{"compound": "hexagonal TiMoN2(11-20)", "space_group": "P-6m2", "system": "8.5 Å thick", "method": "PBE", "DOS near EF (about ±0.2 eV) [states/eV per atom]": 0.518}
{"compound": "cubic AgPb(110)", "space_group": "Pm-3m", "system": "15.5 Å thick", "method": "LDA", "DOS near EF (about ±0.2 eV) [states/eV per atom]": 0.462}
{"compound": "tetragonal SrHfZn2(110)", "space_group": "P4/mmm", "system": "4.9 Å thick", "method": "PBE", "remark": "doubtful", "DOS near EF (about ±0.2 eV) [states/eV per atom]": 0.624}
{"compound": "orthorhombic Ti2AlSi3(010)", "space_group": "Amm2", "system": "3.6 Å thick", "method": "PBEsol", "DOS near EF (about ±0.2 eV) [states/eV per atom]": 1.004}
{"compound": "hexagonal Co3Ge2(11-20)", "space_group": "P-6m2", "system": "3.9 Å thick", "method": "PBE", "DOS near EF (about ±0.2 eV) [states/eV per atom]": 1.248, "electron spin polarization in an energy window around EF [%]": -46.25, "maximum local spin moment [μ_B]": 1.094}
{"compound": "rhombohedral Si3C(11-20)", "space_group": "R3m", "system": "8.2 Å thick", "method": "r2SCAN", "DOS near EF (about ±0.2 eV) [states/eV per atom]": 0.208}
{"compound": "NiSi", "system": "(001) film, about 14 Å thick, with Co for the outermost Ni", "method": "PBE+rVV10L", "DOS near EF (about ±0.2 eV) [states/eV per atom]": 0.308}
{"compound": "cubic NbNiSi(110)", "space_group": "F-43m", "system": "9.8 Å thick", "method": "LDA", "DOS near EF (about ±0.2 eV) [states/eV per atom]": 0.428}
{"compound": "tetragonal AuInSn(110)", "space_group": "I4mm", "system": "7.0 Å thick", "method": "PBE", "DOS near EF (about ±0.2 eV) [states/eV per atom]": 0.440}
{"compound": "B2 LaZn(110)", "system": "13.3 Å thick", "method": "PBE", "DOS near EF (about ±0.2 eV) [states/eV per atom]": 1.019}
{"compound": "tetragonal LaRu2P2(101)", "space_group": "I4/mmm", "system": "3.8 Å thick", "method": "r2SCAN", "DOS near EF (about ±0.2 eV) [states/eV per atom]": 1.135}
{"compound": "tetragonal CaZn2Ge2(100)", "space_group": "P4/nmm", "system": "4.2 Å thick", "method": "PBEsol", "DOS near EF (about ±0.2 eV) [states/eV per atom]": 0.388}
{"compound": "HfSTe", "space_group": "P3m1", "system": "sheet, 2 layers", "method": "LDA+SOC", "DOS near EF (about ±0.2 eV) [states/eV per atom]": 0.244}
{"compound": "orthorhombic NbW(100)", "space_group": "Cmmm", "system": "11.2 Å thick", "method": "PW91", "DOS near EF (about ±0.2 eV) [states/eV per atom]": 1.174}
{"compound": "epsilon-Cu3Sn", "space_group": "Pmmn", "system": "(100) surface, 6.4 Å film", "method": "r2SCAN", "DOS near EF (about ±0.2 eV) [states/eV per atom]": 0.374}
{"compound": "FeSe", "space_group": "P4/nmm", "method": "LDA", "remark": "doubtful", "DOS near EF (about ±0.2 eV) [states/eV per atom]": 0.747, "mean magnitude of the group velocity on the Fermi surface [10⁵ m/s]": 2.502}
{"compound": "cubic chromium monosilicide(001)", "space_group": "P213", "system": "4.5 Å thick", "method": "PBE", "remark": "doubtful", "DOS near EF (about ±0.2 eV) [states/eV per atom]": 0.591}
{"compound": "orthorhombic titanium monosilicide(010)", "space_group": "Cmmm", "system": "12.3 Å thick", "method": "r²SCAN+rVV10", "DOS near EF (about ±0.2 eV) [states/eV per atom]": 0.640}
{"compound": "L12 Fe3Pt", "space_group": "Pm-3m", "system": "(111) surface, 4.3 Å film", "method": "PBE", "DOS near EF (about ±0.2 eV) [states/eV per atom]": 1.268, "electron spin polarization in an energy window around EF [%]": -62.74, "maximum local spin moment [μ_B]": 2.899}
{"compound": "NiCuSb2", "space_group": "P-3m1", "system": "(10-10) surface, 14.0 Å film", "method": "PBEsol", "DOS near EF (about ±0.2 eV) [states/eV per atom]": 0.432}
{"compound": "TaAl", "space_group": "Cmmm", "system": "(010) surface, 6.3 Å film", "method": "PBEsol", "DOS near EF (about ±0.2 eV) [states/eV per atom]": 0.641}
{"compound": "orthorhombic Al2Cu(110)", "space_group": "Pmmm", "system": "4.3 Å thick", "method": "AM05", "DOS near EF (about ±0.2 eV) [states/eV per atom]": 0.489}
{"compound": "Hf2S", "space_group": "P63/mmc", "method": "PBEsol", "DOS near EF (about ±0.2 eV) [states/eV per atom]": 0.420}
{"compound": "tetragonal RhAl3(110)", "space_group": "P4/mmm", "system": "6.0 Å thick", "method": "LDA", "DOS near EF (about ±0.2 eV) [states/eV per atom]": 0.630}
{"compound": "InSn", "system": "(010) film, about 10 Å thick ({110} on the underlying cubic axes), with Al for the outermost In", "method": "PBE", "remark": "doubtful", "DOS near EF (about ±0.2 eV) [states/eV per atom]": 0.458}
{"compound": "orthorhombic WMoSi4(010)", "space_group": "Cmmm", "system": "11.8 Å thick", "method": "AM05", "DOS near EF (about ±0.2 eV) [states/eV per atom]": 0.422}
{"compound": "orthorhombic TaTi2C3", "space_group": "Immm", "method": "PBEsol", "DOS near EF (about ±0.2 eV) [states/eV per atom]": 0.276}
{"compound": "Heusler Co2MnGa(110)", "space_group": "Fm-3m", "system": "6.1 Å thick", "method": "PBE", "DOS near EF (about ±0.2 eV) [states/eV per atom]": 0.977, "electron spin polarization in an energy window around EF [%]": -6.65, "maximum local spin moment [μ_B]": 3.173}
{"compound": "hexagonal Ni2PAs(11-20)", "space_group": "P-6m2", "system": "3.5 Å thick", "method": "rVV10", "DOS near EF (about ±0.2 eV) [states/eV per atom]": 0.516}
{"compound": "hexagonal niobium diselenide", "space_group": "P63/mmc", "system": "atomically thin sheet, layer count 2", "method": "PBE+D3(BJ)", "DOS near EF (about ±0.2 eV) [states/eV per atom]": 0.893}
{"compound": "tetragonal MnCoAl2(110)", "space_group": "P4/mmm", "system": "7.9 Å thick", "method": "r2SCAN", "DOS near EF (about ±0.2 eV) [states/eV per atom]": 0.452, "electron spin polarization in an energy window around EF [%]": -38.99, "maximum local spin moment [μ_B]": 3.409}
{"compound": "rhombohedral MgRuN2", "space_group": "R3m", "method": "PBEsol", "remark": "doubtful", "DOS near EF (about ±0.2 eV) [states/eV per atom]": 0.566}